Q: What does PBE give for CdS2 (space group Pa-3) (on the lattice of ZnS2)?
A: The bulk modulus K is 138 GPa.